First-principles data

NbSnSe4 [C2/m] / rev-vdW-DF2 / average DOS within approximately ±0.2 eV of the Fermi level 0.435 states/eV per atom
A15 wolfram, under uniaxial strain of +2% in the [111] direction / AM05 (remark: doubtful: the average over energy may be far from the value at the Fermi level itself, and can even change the other way) / average DOS within approximately ±0.2 eV of the Fermi level 0.364 states/eV per atom
Fe₅Pt₄Co [P4/mmm] / GGA-PBEsol / average DOS within approximately ±0.2 eV of the Fermi level 0.774 states/eV per atom / spin polarisation in the vicinity of the Fermi level -46.35 % / G_VRH 103.9 GPa / Young's modulus E in the Hill approximation 270.5 GPa / elastic constant C11 412.3 GPa / elastic constant C12 94.28 GPa
HNiSe₂ [Pmn2₁] / r2SCAN+rVV10 / average DOS within approximately ±0.2 eV of the Fermi level 0.235 states/eV per atom
Hf₃SSeTe₄ [P3m1], under 4 GPa / rev-vdW-DF2 / average DOS within approximately ±0.2 eV of the Fermi level 0.288 states/eV per atom
SrAuAl₂Ge [I4mm], under 1 GPa / HSE06 / average DOS within approximately ±0.2 eV of the Fermi level 0.200 states/eV per atom
cubic perovskite BaFeO₃, uniaxial [001] strain of +2.4%, laterally clamped / GGA-PBEsol / average DOS within approximately ±0.2 eV of the Fermi level 0.225 states/eV per atom / spin polarisation in the vicinity of the Fermi level -14.19 % / largest on-site spin moment 2.756 μB / energy relative to the unstrained structure 5.192 meV atom⁻¹ / applied uniaxial stress (σ > 0 for tension) 5.552 GPa
W₃Pb [Pm3̄n], +1.5% equibiaxial strain in (111) / GGA-PBEsol / average DOS within approximately ±0.2 eV of the Fermi level 0.580 states/eV per atom / energy relative to the unstrained structure 6.329 meV atom⁻¹ / mean in-plane normal stress in the tension-positive convention 3.908 GPa
Ru₃CoNiGa₅ [P4mm], under 8 GPa / GGA-PBEsol / average DOS within approximately ±0.2 eV of the Fermi level 0.572 states/eV per atom
SrAg₂Si₂ [I4/mmm], -1% equibiaxial strain in (001) / optB88-vdW / average DOS within approximately ±0.2 eV of the Fermi level 0.287 states/eV per atom / energy relative to the unstrained structure 1.486 meV atom⁻¹ / mean in-plane normal stress in the tension-positive convention -1.140 GPa
Au₂Ga [Fm3̄m] / HSE06 / average DOS within approximately ±0.2 eV of the Fermi level 0.307 states/eV per atom / average vF 14.59 10⁵ m/s
Sc₂TeS [P4/mmm], constrained to the Sc₂TeSe lattice / GGA-PBEsol / average DOS within approximately ±0.2 eV of the Fermi level 0.703 states/eV per atom / average vF 5.374 10⁵ m/s / G_VRH 32.87 GPa / Young's modulus E in the Hill approximation 84.62 GPa / elastic constant C11 110.6 GPa / elastic constant C12 70.11 GPa
PdPt2NiGe2 [P3m1], at 4.5 GPa / GGA-PBEsol / average DOS within approximately ±0.2 eV of the Fermi level 0.399 states/eV per atom
NbMo2S3Te2Se [Cm] / r2SCAN+D3(BJ) / average DOS within approximately ±0.2 eV of the Fermi level 0.313 states/eV per atom
Mg3HfAu4 [P4/mmm] / OFR2 / average DOS within approximately ±0.2 eV of the Fermi level 0.463 states/eV per atom
VRuMn2 [P4/mmm] / TM (remark: not the ground state) / average DOS within approximately ±0.2 eV of the Fermi level 1.014 states/eV per atom / average vF 3.324 10⁵ m/s / spin polarisation in the vicinity of the Fermi level -17.39 % / largest on-site spin moment 2.020 μB
CdSiSe [P3m1], under 1 GPa / LDA / average DOS within approximately ±0.2 eV of the Fermi level 0.336 states/eV per atom / average vF 7.978 10⁵ m/s
Hf₃Cr₂C₄N [R3m] / GGA-PBEsol (remark: doubtful) / average DOS within approximately ±0.2 eV of the Fermi level 0.338 states/eV per atom / spin polarisation in the vicinity of the Fermi level -37.34 % / largest on-site spin moment 1.661 μB
UCoGa [P6̄2m], +0.8% equibiaxial strain in (0001) / LDA / average DOS within approximately ±0.2 eV of the Fermi level 1.534 states/eV per atom / spin polarisation in the vicinity of the Fermi level 47.81 % / largest on-site spin moment 0.890 μB
Pd₃Co [P6₃/mmc] / LDA / average DOS within approximately ±0.2 eV of the Fermi level 1.496 states/eV per atom / spin polarisation in the vicinity of the Fermi level -72.35 % / largest on-site spin moment 2.139 μB; vs lab value: Pd3Co (phase not stated): ordered moment = 1.92 μB (for Co, neutron diffraction)
AgCuAl3 [Imm2] / WC / average DOS within approximately ±0.2 eV of the Fermi level 0.339 states/eV per atom
W₂NbS₅Te [P3m1] / HSE06+D3(BJ) / average DOS within approximately ±0.2 eV of the Fermi level 0.223 states/eV per atom / G_VRH 53.23 GPa / Young's modulus E in the Hill approximation 128.9 GPa / elastic constant C11 246.8 GPa / elastic constant C12 55.36 GPa / elastic constant C13 16.78 GPa
stannous telluride [P6₃/mmc] / LDA / average DOS within approximately ±0.2 eV of the Fermi level 0.163 states/eV per atom / average vF 5.979 10⁵ m/s
GaB3N2Sb2 [Pm] / r2SCAN+rVV10 / average DOS within approximately ±0.2 eV of the Fermi level 0.239 states/eV per atom
Ni₇Sn [P6̄m2], -1.2% equibiaxial strain in (0001) / SCAN+rVV10 / average DOS within approximately ±0.2 eV of the Fermi level 0.883 states/eV per atom / spin polarisation in the vicinity of the Fermi level -58.12 % / largest on-site spin moment 0.811 μB
TaAsSe [Immm], on the lattice of TaAsTe / HSE06 / average DOS within approximately ±0.2 eV of the Fermi level 0.311 states/eV per atom
UAuCu4 [F-43m] / r²SCAN (remark: not the ground state) / average DOS within approximately ±0.2 eV of the Fermi level 1.315 states/eV per atom / spin polarisation in the vicinity of the Fermi level 60.34 %
La₃AuN₃ [P4/mmm] / r²SCAN / average DOS within approximately ±0.2 eV of the Fermi level 0.254 states/eV per atom
NiSi [C2/m] / r²SCAN / average DOS within approximately ±0.2 eV of the Fermi level 0.302 states/eV per atom / G_VRH 94.95 GPa / Young's modulus E in the Hill approximation 244.9 GPa / VRH Poisson's ratio 0.290 / longitudinal sound velocity vl (polycrystalline) 7.263 km s⁻¹ / transverse sound velocity vt of the polycrystalline aggregate 3.952 km s⁻¹; vs lab value: NiSi (Pnma): Young's modulus = 132 GPa (average for polycrystalline thin film)
TiV₄Mo [F4̄3m] / OFR2 / average DOS within approximately ±0.2 eV of the Fermi level 1.678 states/eV per atom
Co₂Ni [P3̄m1], constrained to the Co₂Pt lattice / LDA / average DOS within approximately ±0.2 eV of the Fermi level 1.214 states/eV per atom / average vF 2.765 10⁵ m/s / spin polarisation in the vicinity of the Fermi level -71.85 % / largest on-site spin moment 1.735 μB
Mn₂FeCoC₄ [I4̄], under uniaxial strain of -3.6% in the [001] direction / GGA-PBEsol / average DOS within approximately ±0.2 eV of the Fermi level 0.462 states/eV per atom / spin polarisation in the vicinity of the Fermi level -84.33 % / largest on-site spin moment 0.637 μB / energy relative to the unstrained structure 6.629 meV atom⁻¹ / applied uniaxial stress (σ > 0 for tension) -5.803 GPa